First-principles data

[r2SCAN+rVV10 on rescaled PBEsol geometries] Co (P63/mmc), [0001]-oriented step edge on the (10-10) face, unreconstructed, terrace ending in a close pair of planes, one layer high, from the vicinal (4-1-30) surface with terraces 8.6 Å wide, lowest-energy edge termination in PBEsol, whose least coordinated atom is Co with 7 neighbours (remark: this method missed its lab check): step energy per repeat unit along the edge = 494 meV, step line energy = 123.3 meV/Å